Simulation summary

At the optB86b-vdW level, a bilayer of PtSSe (S-Pt-Se from the bottom) in AbC BaC stacking (stacking listed bottom to top, anions in uppercase) (remark: not checked against measurements; sensitive to the choice of valence shells) shows an energy relative to AbC AcB stacking of -11.41 meV per unit cell and an interlayer spacing between the facing atomic planes of 2.778 Å.
According to r²SCAN+rVV10, an AbC CbA-derived ZrSSe/SnS2 bilayer with the upper ZrSSe layer translated by 5/6 of the long diagonal, S-Zr-Se from the bottom (ABC notation read from the bottom, anion planes capitalized, common strained lattice, AbC AcB reached at 1/3) (remark: not checked against measurements) has an energy relative to AbC AcB stacking of 35.43 meV per unit cell, an interlayer spacing between the facing atomic planes of 3.386 Å and an electrostatic potential step (vacuum above minus below) of -105.8 mV.
According to optB86b-vdW, a bilayer of SnSSe (Se-Sn-S from the bottom) on PtSe2 in AbC CbA stacking (sites lettered from the bottom, anions in capitals, strained to a common lattice) (remark: not checked against measurements; sensitive to the choice of valence shells) has an energy relative to AbC AcB stacking of 77.91 meV per unit cell and an interlayer spacing between the facing atomic planes of 3.639 Å.
At the optB86b-vdW level, a bilayer of SnSSe (S-Sn-Se from the bottom) in AbC CbA stacking (stacking listed bottom to top, anions in uppercase) (remark: not checked against measurements; sensitive to the choice of valence shells) shows an energy relative to AbC AcB stacking of 88.24 meV per unit cell and an interlayer spacing between the facing atomic planes of 3.744 Å.
At the HSE06-D3(BJ) on r²SCAN+rVV10 geometries level, a bilayer of ZrSSe (S-Zr-Se from the bottom) on HfSe2 in AbC BaC stacking (site order bottom to top, uppercase = anion, coherently strained layers) (remark: not checked against measurements; sensitive to the layer spacing, which this method didn't relax) shows an energy relative to AbC AcB stacking of -2.58 meV per unit cell.
According to optB86b-vdW, a bilayer of BiTeI (Te-Bi-I from the bottom) in AbC BaC stacking (stacking listed bottom to top, anions in uppercase) (remark: not checked against measurements; sensitive to the choice of valence shells) has an energy relative to AbC AcB stacking of -3.31 meV per unit cell and an interlayer spacing between the facing atomic planes of 3.189 Å.
At the LDA level, an antiparallel bilayer of CdI2-type ZnBr2 in AbC CbA stacking (stacking listed bottom to top, anions in uppercase) (remark: not checked against measurements) shows an energy relative to AbC AcB stacking of 43.11 meV per unit cell and an interlayer spacing between the facing atomic planes of 3.756 Å.
At the LDA level, an antiparallel bilayer of MgBr2 on SnSe2 in AbC BaC stacking (sites lettered from the bottom, anions in capitals, strained to a common lattice) (remark: not checked against measurements) shows an energy relative to AbC AcB stacking of 2.59 meV per unit cell, an interlayer spacing between the facing atomic planes of 3.094 Å, an electrostatic potential step (vacuum above minus below) of 158.7 mV, an interlayer shear mode of rigid layers of 14.6 cm-1 and an interlayer breathing mode of rigid layers of 28.9 cm-1.
At the LDA level, a bilayer of ZrSSe (S-Zr-Se from the bottom) on SnSe2 in AbC CbA stacking (sites lettered from the bottom, anions in capitals, strained to a common lattice) (remark: not checked against measurements) shows an energy relative to AbC AcB stacking of 51.37 meV per unit cell, an interlayer spacing between the facing atomic planes of 3.458 Å and an electrostatic potential step (vacuum above minus below) of -190.8 mV.
At the r²SCAN+rVV10 level, an antiparallel bilayer of CdI2-type ZnBr2 on ZrSe2 in AbC CbA stacking (site order bottom to top, uppercase = anion, coherently strained layers) (remark: not checked against measurements) shows an energy relative to AbC AcB stacking of 65.85 meV per unit cell, an interlayer spacing between the facing atomic planes of 3.798 Å and an electrostatic potential step (vacuum above minus below) of 99.9 mV.
According to optB86b-vdW, monolayer SnSSe on monolayer HfSe2, Se-Sn-S from the bottom, in the stacking halfway between AbC AcB and AbC BaC (site order bottom to top, uppercase = anion, coherently strained layers) (remark: not checked against measurements; sensitive to the choice of valence shells) has an energy relative to AbC AcB stacking of 21.34 meV per unit cell and an interlayer spacing between the facing atomic planes of 3.187 Å.
According to r²SCAN+rVV10, a bilayer of BiTeBr (Br-Bi-Te from the bottom) on BiTeBr (Te-Bi-Br from the bottom) with its upper layer shifted 1/6 of the cell's long diagonal from AbC CbA stacking (sites lettered from the bottom, anions in capitals, AbC AcB is at 1/3) (remark: not checked against measurements) has an energy relative to AbC AcB stacking of 52.59 meV per unit cell, an interlayer spacing between the facing atomic planes of 3.469 Å and an electrostatic potential step (vacuum above minus below) of -2.6 mV.
According to HSE06-D3(BJ) on r²SCAN+rVV10 geometries, a HfSSe/ZrS2 van der Waals bilayer in AbC CbA stacking, upper HfSSe layer with S facing ZrS2, Se facing vacuum and Hf in between (site order bottom to top, uppercase = anion, coherently strained layers) (remark: not checked against measurements; sensitive to the layer spacing, which this method didn't relax) has an energy relative to AbC AcB stacking of 100.02 meV per unit cell.